First-principles data

compound; case; theory; remark; result
wurtzite AlN containing 16.7 at.% lutetium relative to total cations; (0001) monodomain film, in-plane biaxial strain -3%, a single quasi-random Al40Lu8N48 configuration; r²SCAN+rVV10; not checked against measurements; "piezoelectric stress coefficient e33 1.13 C/m²; piezoelectric stress coefficient e31 -0.77 C/m²; piezoelectric stress coefficient e15 -0.56 C/m²; piezoelectric stress constant e31,f of a clamped thin film -1.17 C/m²"
Y–Ti co-doped polar o-phase HfO2 (Pca2_1) with Y on 6.25% and Ti on 3.12% of cation sites, compensated by vacancies on 1.56% of O sites; zero external stress, one Hf29Y2TiO63 SQS supercell, one domain, index 1 for the long axis and 3 for the polar axis, pointing along P relative to fluorite; HSE; not checked against measurements; "piezoelectric stress coefficient e33 -1.43 C/m²; piezoelectric stress coefficient e31 -2.34 C/m²; piezoelectric stress coefficient e32 -1.59 C/m²; piezoelectric stress coefficient e15 -0.31 C/m²; piezoelectric stress coefficient e24 0.53 C/m²"
polar orthorhombic (Pca21) Hf0.5Zr0.5O2; (111) film at +1% biaxial strain, one quasi-random Hf16Zr16O64 cell, single domain, axis 1 the long one and 3 along the polarization as counted from fluorite; DFT-LDA; not checked against measurements; "piezoelectric stress coefficient e33 -1.49 C/m²; piezoelectric stress coefficient e31 -1.45 C/m²; piezoelectric stress coefficient e32 -1.53 C/m²; piezoelectric stress coefficient e15 -0.22 C/m²; piezoelectric stress coefficient e24 0.75 C/m²"
wurtzite AlN containing 33.3 at.% ytterbium relative to total cations; zero external stress, random alloy modelled by one Al32Yb16N48 SQS, no domain walls; GGA-PBEsol; not checked against measurements; "piezoelectric stress coefficient e33 2.27 C/m²; piezoelectric stress coefficient e31 -0.77 C/m²; piezoelectric stress coefficient e15 -0.34 C/m²; piezoelectric stress constant e31,f of a clamped thin film -2.13 C/m²"
wurtzite Al0.67Sc0.33N containing 8.33 at.% yttrium relative to total cations; (0001) monodomain film, in-plane biaxial strain -3%, a single quasi-random Al28Sc16Y4N48 configuration; GGA-PBEsol; not checked against measurements; "piezoelectric stress coefficient e33 1.86 C/m²; piezoelectric stress coefficient e31 -0.70 C/m²; piezoelectric stress coefficient e15 -0.53 C/m²; piezoelectric stress constant e31,f of a clamped thin film -1.71 C/m²"
wurtzite AlN with Ca on 8.33% of the cation sites and Si on 8.33% of the cation sites; (0001) film at -1% biaxial strain, one quasi-random Al40Ca4Si4N48 cell, single domain; r²SCAN; not checked against measurements; "piezoelectric stress coefficient e33 1.27 C/m²; piezoelectric stress coefficient e31 -0.56 C/m²; piezoelectric stress coefficient e15 -0.43 C/m²; piezoelectric stress constant e31,f of a clamped thin film -0.96 C/m²"
Sr-doped polar orthorhombic ZrO2 (Pca2₁) with Sr on 6.25% of cation sites and charge-compensating vacancies on 3.12% of O sites; ε_biax = -2%, (111) film, one Zr30Sr2O62 SQS, monodomain, axes: 1 long, 3 along P (P = 0 in fluorite); r²SCAN; "not checked against measurements; functionals disagree widely"; piezoelectric stress coefficient e33 -1.40 C/m²
wurtzite GaN containing 16.7 at.% indium relative to total cations; (0001) monodomain film, in-plane biaxial strain -2%, a single quasi-random Ga40In8N48 configuration; DFT-LDA; not checked against measurements; "piezoelectric stress coefficient e33 0.68 C/m²; piezoelectric stress coefficient e31 -0.69 C/m²; piezoelectric stress coefficient e15 -0.45 C/m²; piezoelectric stress constant e31,f of a clamped thin film -0.88 C/m²"
polar orthorhombic (Pca21) ZrO2 with La on 12.5% of the cation sites, Ge on 6.25% of the cation sites and compensating vacancies on 3.12% of the O sites; stress-free, one quasi-random Zr26La4Ge2O62 cell, single domain, axis 1 the long one and 3 along the polarization as counted from fluorite; HSE; "not checked against measurements; the polar phase is strongly distorted; a more distorted form of the stress-free polar phase is lower"; "piezoelectric stress coefficient e33 -0.66 C/m²; piezoelectric stress coefficient e31 -1.34 C/m²; piezoelectric stress coefficient e32 -0.81 C/m²; piezoelectric stress coefficient e15 -0.04 C/m²; piezoelectric stress coefficient e24 0.80 C/m²"
polar orthorhombic ZrO2 (space group Pca2_1) with 6.25% of the cations replaced by Sc and 3.12% of the anions replaced by F; zero external stress, one Zr30Sc2O62F2 SQS supercell, one domain, index 1 for the long axis and 3 for the polar axis, pointing along P relative to fluorite; r²SCAN+rVV10; not checked against measurements; "piezoelectric stress coefficient e33 -1.51 C/m²; piezoelectric stress coefficient e31 -1.61 C/m²; piezoelectric stress coefficient e32 -1.81 C/m²; piezoelectric stress coefficient e15 -0.27 C/m²; piezoelectric stress coefficient e24 0.66 C/m²"
La-doped polar orthorhombic Hf0.5Zr0.5O2 (Pca2₁) with La on 12.5% of cation sites and charge-compensating vacancies on 3.12% of O sites; ε_biax = +2%, (111) film, one Hf14Zr14La4O62 SQS, monodomain, axes: 1 long, 3 along P (P = 0 in fluorite); GGA-PBEsol; "not checked against measurements; the polar phase is strongly distorted"; "piezoelectric stress coefficient e33 -0.65 C/m²; piezoelectric stress coefficient e31 -1.83 C/m²; piezoelectric stress coefficient e32 -1.66 C/m²; piezoelectric stress coefficient e15 -0.26 C/m²; piezoelectric stress coefficient e24 0.68 C/m²"
polar orthorhombic (Pca21) Hf0.5Zr0.5O2 with Lu on 12.5% of the cation sites and Ta on 12.5% of the cation sites; stress-free, one quasi-random Hf12Zr12Lu4Ta4O64 cell, single domain, axis 1 the long one and 3 along the polarization as counted from fluorite; r²SCAN+rVV10; not checked against measurements; "piezoelectric stress coefficient e33 -1.54 C/m²; piezoelectric stress coefficient e31 -1.83 C/m²; piezoelectric stress coefficient e32 -1.63 C/m²; piezoelectric stress coefficient e15 -0.28 C/m²; piezoelectric stress coefficient e24 0.70 C/m²"